Computed values

When a (1 1 4) slab of tetragonal MgHgSn2P4 in I-4 is calculated with r²SCAN, the surface energy is 0.76 J/m2.
We ran r²SCAN on a (1 1 -1) slab of monoclinic Ru2O5 in C2/c and found that its surface energy is 1.11 J/m2.
When the (110) surface of half-Heusler LiMgP in F-43m is calculated with r²SCAN, the surface energy is 0.85 J/m2.
We ran r²SCAN+rVV10 on the (101) surface of BaHgS2 in Pmc21 and found that its surface energy is 0.63 J/m2.